Calculated properties

Cu (Fm-3m), Zn-Cl pair (Zn on Cu's site and Cl on Cu's site), 108-site supercell by r²SCAN => d(Zn–Cl) in the lowest-energy structure found 5.13 Å
(100) face of β-ZrF4, ligand transfer F* + HBr → Br* + HF, which hands Br to a top Zr atom (originally bonded to 6 F), simulation cell with a 1.54 nm² cross-section parallel to the surface by HSE06-D3(BJ)//r2SCAN+rVV10 (remark: r2SCAN+rVV10 missed its lab check on barriers; a barrierless path may exist) => barrier height measured from the adsorbed state 0.61 eV, TS energy relative to separated reactants 0.04 eV, reverse activation barrier relative to the adsorbed products 0.28 eV
RhCl3···CH3CH(CH3)OH reactant complex on the gas-phase protonolysis pathway to Rh(CH3CH(CH3)O)Cl2 + HCl, in the singlet electronic state by PBE0-D3(BJ)//ωB97X-D3(BJ) (remark: not checked against measurements; a ground state's spin is unsure) => relative enthalpy ΔH at 298 K (isolated reactants taken as zero) -109.0 kJ/mol
clean (100) face of germanium with p(2×2)-ordered buckled dimers, band of the Mo-O stretch of O bonded to Ge and Mo (one mode per cell) at the reacting site after the step MoO2Cl* → MoO2* + Cl* (earlier: MoO2Cl2 dissociates at its bond to Cl), cell covering 1.3 square nanometres by r2SCAN+rVV10 (remark: not checked against measurements; the product may have lower forms) => per-cell infrared absorption intensity for light polarized normal to the surface 1.5 km/mol
ordered Hf0.5Zr0.5O2 (Pc, #7), N-La pair (N_O–La_Zr), polar orthorhombic phase, Hf and Zr in alternate (001) planes, charge +1, spin 1/2, on the O site with 2 Hf and 2 Zr at a mean 2.19 Å, about C1 symmetry, nucleus: O with 1 N at 1.35 Å, 1 Zr at 2.25 Å and 2 Hf at 2.33 to 2.45 Å, 1.35 Å from the atom with the most spin by r2SCAN on HSE06 geometries (remark: in a test radical the isotropic part was over 25% off the all-electron value) => Fermi contact hyperfine coupling a_iso of ¹⁷O -35.8 MHz, ¹⁷O anisotropic HFCC A_aniso (A∥ = A_iso + 2A_aniso) -37.8 MHz
slab model of the orthorhombic Pca21 HfO2 (111) surface (free-standing, 6 cation layers), c as the polar axis, per 1×2 cell of area 90 Å²: 2 Al replacing Hf in the innermost layers, 1 O missing, negative surface decorated with 2 H⁺ and positive surface with as many OH⁻ by r2SCAN on r2SCAN+rVV10 geometries (remark: not checked against measurements; sensitive to the arrangement of H; its sign can depend on which middle layer the dopants took) => doping-induced change in the vacuum level difference (positive polar surface minus negative polar surface) 0.08 eV
amorphous In-Ga-Zn oxide (In:Ga:Zn = 1:2:1), O atom (bonded to 2 In, 1 Ga and 1 Zn at 1.87 to 2.50 Å), defect-free, quenched sample 6 by r2SCAN with semicore states (remark: such values missed their lab check; a learned potential made the glass; the sign means little, as η is near 1) => nuclear quadrupole coupling constant C_Q of ¹⁷O 2.53 MHz
hydroxylated monoclinic ZrO2(001), with 7.5 bridging OH per nm², band of the antisymmetric Zr-O stretch of OH bonded to two Zr (2 modes per cell) at the reacting site after the step O-H* + HfCl4 → O-HfCl3* + HCl, 1.1 nm² cell by r2SCAN+rVV10 (remark: such values missed their lab check in r2SCAN+rVV10; the product may have lower forms; less sure, as it couples to atoms that were held) => harmonic frequency ω of the band's lowest-frequency mode 520 cm^-1, highest harmonic frequency in the band 532 cm^-1
gas-phase dissociative ionization e⁻ + Y(allyl)3 → Y(allyl)2 + allyl⁺ + 2 e⁻ by r2SCAN-D4//ωB97X-D3(BJ) (remark: not checked against measurements) => Eth (thermochemical, 0 K) 11.28 eV
amorphous In-Ga-Zn oxide (In:Ga:Zn = 10:1:1), O atom (bonded to 4 In; 3.57 Å from the defect) at an O vacancy with one H 2.6 Å away (charge -1; as H on metal; the missing O was bonded to 3 In; the metals nearest to the vacant site are In at 1.9 Å, In at 2.2 Å, In at 2.3 Å, In at 2.9 Å and Zn at 3.2 Å) by LAK on r2SCAN geometries (remark: such values missed their lab check; a learned potential made the glass; it may ionize in a larger cell; metals trap two of the electrons, and in HSE06 such forms are almost never as stable as charge +1) => nuclear quadrupole coupling constant C_Q of ¹⁷O 1.20 MHz
amorphous SiO2 bearing free OH, reconstructed and then loaded with 4.1 HCl per square nanometre, recoil ejection of SiCl2 from the surface, single trajectory, recoil energy 32.21 eV, whole SiCl2 group kicked along the outward surface normal, 2 Si–O bonds to the surface, group's Si atom 1.29 Å below the topmost atom, 1.45 nm² cell, 0 K by r2SCAN molecular dynamics (remark: a learned potential made the glass) => PE gain (t = 56.72 fs) 15.09 eV, PE gain (t = 67.22 fs) 16.43 eV, PE gain (t = 76.22 fs) 17.58 eV, PE gain (t = 86.72 fs) 17.58 eV
Hf2Si2O5N2 (amorphous), reaction Hf-O + H2 → Hf-H + H-O of one molecule with one Hf-O bond, at one 1.96 Å bond picked for a low transition state, with the attacked Hf bonded to 4 O and 2 N, and the leaving O to 1 Si and 1 Hf at an angle of 131° to the bond by transition-state theory on r2SCAN+rVV10 (remark: not checked against measurements; a learned potential made the glass; may be several orders of magnitude too high; the search is unsure in glasses with a metal; the attacked bond doesn't fully break; no tunnelling or back reaction) => lg k at 25 °C (rate constant k in s⁻¹, reactant molecule already beside the bond) 1.2, common logarithm of the rate per bond in s⁻¹ at sorption equilibrium with 1 bar of gas at 25 °C -11.0